{"formula": "Tl2SnSb2Se6", "sg": "P-3", "xc": "hybrid DFT (HSE06)", "calculated energy gap [eV]": 1.09}
{"formula": "orthorhombic silicon mononitride (SiN)", "sg": "Cmc21", "xc": "DD-RSH-CAM", "calculated energy gap [eV]": 3.25}
{"formula": "rhombohedral MoTeO6", "sg": "R-3", "xc": "hybrid DFT (HSE06)", "calculated energy gap [eV]": 2.92}
{"formula": "orthorhombic Rb2ZnS2", "sg": "Ibam", "xc": "hybrid DFT (HSE06)", "calculated energy gap [eV]": 3.73}